Computed values

At the r2SCAN ΔSCF on r2SCAN+rVV10 geometries level, an N atom (bonded to 2 C and Ti; one of 2 alike) of intact adsorbed Ti(NMe2)4 on (2×2)-O_hcp/Ru(0001) at θ_O = 0.25 (θ = 0.99 nm⁻²) (remark: not checked against measurements) shows a core-level N 1s binding-energy shift (relative to N bonded to 2 C and Ti in gaseous Ti(NMe2)4, after adding the adsorbate-free surface's work function) of 0.50 eV, an initial-state part of the N 1s shift (relative to N bonded to 2 C and Ti in gaseous Ti(NMe2)4, after adding the adsorbate-free surface's work function) of 2.26 eV and a final-state (screening) part of the N 1s shift (relative to N bonded to 2 C and Ti in gaseous Ti(NMe2)4, after adding the adsorbate-free surface's work function) of -1.76 eV.

According to r²SCAN, Sn on the Cu site at the (101)[010] symmetric tilt grain boundary in θ-CuAl$_2$ (solute coverage of one atom per 0.92 nm²) (remark: not checked against measurements; a lower structure of the clean boundary exists) has a Rice-Wang change in the work of separation per solute atom (negative if embrittling) (solute at its most stable site on either fracture surface) of -1.79 eV, a change in the work of separation per area (solute at its most stable site on either fracture surface) of -0.31 J/m² and a free-surface segregation energy from a substitutional site in bulk CuAl2 (negative if bound) (solute at its most stable site on either fracture surface) of -2.24 eV.

At the LDA level, orthorhombic antipolar ZrO$_2$ (space group No. 61, Pbca) containing gallium on 12.5% and niobium on 12.5% of its cation sites (stress-free, Zr$_{24}$Ga$_4$Nb$_4$O$_{64}$ SQS supercell, one configuration) (remark: not checked against measurements) shows an energy relative to the monoclinic phase of 52.8 meV per formula unit.

According to r2SCAN + T-matrix and Boltzmann transport, O$_{Ge}$ in diamond-cubic germanium (space group Fd$\bar{3}$m) (1×10²⁰ defects per cm³, -1 charge state, spin 1/2, O relaxed to an interstitial-like position next to its vacated site, excluding scattering by free carriers) (remark: this method missed its lab check on dopants that give free carriers; leaves out scattering by the defect's spin or reorientation; rough, as an atom is too loosely held to be harmonic) has a mean phonon-defect scattering rate from the force-constant change alone (0.5 THz) of 1.2 ns⁻¹, a mean phonon-defect scattering rate from the force-constant change alone (1 THz) of 5.1 ns⁻¹, a mean phonon-defect scattering rate from the force-constant change alone (1.5 THz) of 80 ns⁻¹, a mean phonon-defect scattering rate from the force-constant change alone (2 THz) of 110 ns⁻¹, a mean phonon-defect scattering rate from the force-constant change alone (3 THz) of 89 ns⁻¹ and a mean phonon-defect scattering rate from the force-constant change alone (4 THz) of 65 ns⁻¹.

At the r2SCAN+rVV10 level, (2,4-dimethylpentadienyl)(ethylcyclopentadienyl)ruthenium adsorbed on a full inhibitor layer of bis(dimethylamino)dimethylsilane (bound by SiMe2(NMe2)2 → SiC4H12N* + C2H6N*; 1.1 per nm²), less one molecule per cell, on clean TiN(100) surface (A = 1.78 nm² per cell) (remark: not checked against measurements; its electronic state is in doubt) shows a molecular adsorption energy (negative if bound) of -1.21 eV.

At the HSE06 on r2SCAN geometries level, an In atom (neighbours O at 2.08, 2.17, 2.20 and 2.21 Å; nearest metal In at 3.11 Å; 1.81 Å from the defect) with the most spin in its sphere at an O vacancy (charge +1; the missing O was bonded to 2 In and 2 Ga; nearest metals In at 1.8 Å, Ga at 2.0 Å, In at 2.3 Å, Ga at 2.8 Å and Ga at 3.4 Å) in amorphous indium gallium oxide with an atomic In:Ga ratio of 2:1 (remark: not checked against measurements; a learned potential made the glass; it may ionize in a larger cell; this method's Ga and In couplings were 30 to 70% too small in two measured radicals; the isotropic part lacks core polarization; this form is never the stable one in HSE06) shows an isotropic ¹¹⁵In hyperfine coupling of 3104 MHz, a principal ¹¹⁵In hyperfine value (smallest in size) of 3031 MHz, a principal ¹¹⁵In hyperfine value (middle in size) of 3032 MHz and a principal ¹¹⁵In hyperfine value (largest in size) of 3249 MHz.

According to r2SCAN+rVV10, the reaction C6H11O* + H2O → C6H12O + OH* at a full inhibitor layer of 3-hexyne (bound by hexyne + H* → C6H11*; 3.0 per nm²) on hydroxylated monoclinic ZrO2(-111), with 4.5 bridging OH per nm² (1.33 nm² cell) (remark: this method missed its lab check on layers' densities and losses; the top comes before the co-reactant splits) has an activation barrier (from the adsorbed state) of 1.52 eV and a transition-state energy (relative to the separated reactants) of 0.27 eV.

At the r2SCAN-D4//ωB97X-D3(BJ) level, the gas-phase dissociative electron attachment e⁻ + SiMe3(NiPr2) → SiMe3 + NiPr2⁻ (remark: not checked against measurements) shows a thermochemical threshold energy at 0 K of 2.89 eV.

According to r2SCAN (VASP), Li on Al's site at the coherent twin boundary on (111) in Al (aluminium) (space group Fm$\bar{3}$m) (remark: this method missed its lab check; no larger than its uncertainty) has a change in the fault energy per 1% of sites (estimated for a dilute random solution) of -0.1 mJ/m².

According to r²SCAN, the P$_{C}$-C$_{i}$ associate in 4H-carborundum (space group P6$_3$mc) (4H polytype, charge -1, C1 symmetry, local vibrational mode: the 2nd highest of 2) has an isotope shift of the harmonic wavenumber (¹³C in place of ¹²C at the defect's C) of -11.3 cm-1 and an isotope shift of the harmonic wavenumber (¹³C in place of ¹²C at a C 1.47 Å from the defect's C) of -15.0 cm-1.

According to r2SCAN-D4/SMD//B3LYP-D4, the H$_2$O + SiH$_2$(OH)(GeH$_3$) reaction yielding SiH$_2$(OH)$_2$ + GeH$_4$ in water (non-ionized species at 1 mol·L⁻¹ in pure water, solvent not modeled explicitly) (remark: checked against only a few measurements) has a Gibbs energy of reaction at 25 °C of -98.0 kJ/mol.

At the RPBE//PBE0-D3(BJ) level, the gas-phase reaction Ti(N(CH3)2)2Cl2 → Ti(CH3NCH2)Cl2 + HN(CH3)2 (remark: the same calculation in ωB97M-V missed its lab check on main-group barriers; the saddle lies below the separated products) shows an activation enthalpy at 298 K (one step) of 148.7 kJ/mol.

According to detailed balance with unit sticking on rev-vdW-DF2, HF adsorbed on Si-terminated tetragonal MoSi2(112) (remark: this method missed its lab check on binding energies) has a log10 of the desorption rate constant in s⁻¹ (200 °C) of 11.4, a log10 of the desorption rate constant in s⁻¹ (300 °C) of 11.7 and a log10 of the desorption rate constant in s⁻¹ (400 °C) of 11.9.

At the PBE0-D3(BJ)/SMD//B3LYP-D4 level, the aqueous cleavage of the B-O bond of B(OH)2-OPO(OH)2 (a cluster model of borophosphosilicate glass) by acid hydrolysis with H3O⁺ (3 further explicit waters, etchant at 1 mol/L, associative path) (remark: this method missed its lab check; probably too high, as the hydronium must stay beside the bond) shows a Gibbs energy barrier at 25 °C (largest rise from the reactants or any minimum reached first) of 39.7 kJ/mol and a log10 of the Eyring rate per bond in s⁻¹ (25 °C, 1 mol/L of etchant) of 5.8.

At the ωB97M-V/C-PCM//B3LYP-D4 with no outer waters level, the reaction of [NbO(OH)3(H2O)2] with C3H4O4 in water to give [NbO(C3H2O4)(OH)(H2O)2] and 2 H2O (ligand, in any protonation state: malonate) (remark: not checked against measurements, and ωB97M-V/SMD's mean absolute error on binding constants is 8.1 log units) shows a log10 of the equilibrium constant at 25 °C of 2.7.

According to ωB97X-D3(BJ), gaseous NbOBr3⁻ (doublet, anion of: tribromooxoniobium) has a Nb-O distance of 1.692 Å, a Nb-Br distance (center to ligand) of 2.534 Å, a smallest Br-Nb-Br angle of 98 degrees, a largest Br-Nb-Br angle of 111 degrees, a smallest Br-Nb-O angle of 109 degrees and a largest Br-Nb-O angle of 117 degrees.